First-principles data

tetragonal CsScTe₂ (#140) was studied in r2SCAN, where its formation energy equals -1.38 eV/atom.
rhombohedral CuN₃Ti₂ (#166) was studied in r2SCAN, where its formation energy equals -1.25 eV/atom.
rhombohedral bismuth arsenide (#155) (ISPIN = 1) was studied in r2SCAN+rVV10, where its formation energy equals 0.05 eV/atom.
rhombohedral ordered Ge₀.₂₅Si₀.₇₅ (#166) was studied in r2SCAN, where its formation energy equals 0.01 eV/atom.
hexagonal C₃Mo₂Tc₂ (#194) was studied in r2SCAN, where its formation energy equals -0.10 eV/atom.
tetragonal AgBeCuGeTe₄ (#82) was studied in HSE06, where its formation energy equals -0.26 eV/atom.
Ta2FeOsAl2 (P21/m) was studied in r2SCAN, where its formation energy equals -0.41 eV/atom.
Within r2SCAN, rhombohedral As₃Hf₂KO₁₂ (#167) is found to have a formation energy of -2.31 eV/atom.
Hf4SiN2 (Cmcm) was studied in r2SCAN, where its formation energy equals -1.35 eV/atom.
Within r2SCAN+rVV10, cubic ordered Sn₀.₁₂₅Ge₀.₅Si₀.₃₇₅ (#215) is found to have a formation energy of 0.06 eV/atom.
Within r2SCAN, tetragonal Ba₅Hf₄N₁₀Ta (#85) is found to have a formation energy of -1.50 eV/atom.
hexagonal BeLa₂O₂Si (#194) was studied in r2SCAN, where its formation energy equals -2.25 eV/atom.
Within r2SCAN, hexagonal Na₂Nb₃O₆ (#193) is found to have a formation energy of -2.55 eV/atom.
Within r2SCAN, trigonal Co₃Fe₂Si (#164) is found to have a formation energy of -0.34 eV/atom.
rhombohedral Al₃Hf₂Ni (#166) was studied in r2SCAN, where its formation energy equals -0.59 eV/atom.
Within r2SCAN+U, FeTi11O24 (Immm) is found to have a formation energy of -3.11 eV/atom.
cubic AlC₄Ti₃ (#221) was studied in r2SCAN, where its formation energy equals -0.55 eV/atom.
monoclinic bismuth scandium oxide was studied in r2SCAN+rVV10, where its formation energy equals -2.61 eV/atom.
Within PBEsol, rhombohedral Al₅GeP₄ (#160) is found to have a formation energy of -0.40 eV/atom.
Within r2SCAN, ZrPtAu2 (Pmmn) is found to have a formation energy of -0.73 eV/atom.
rhombohedral AlI₇Mn₃ (#148) was studied in r2SCAN+U+rVV10, where its formation energy equals -0.63 eV/atom.
hexagonal FePRu (#189) was studied in r2SCAN, where its formation energy equals -0.41 eV/atom.
Within r2SCAN+rVV10, rhombohedral Ga₂Ge₂KN₂Th₂ (#166) is found to have a formation energy of -0.98 eV/atom.
Within r2SCAN, orthorhombic BaCdTe₂ (#62) is found to have a formation energy of -1.30 eV/atom.